DFT results

r²SCAN gives a neutral Ag vacancy (site 3 of 4) in Ag2Al [Cm] (36-atom cell, Al-rich) a formation energy of 0.69 eV.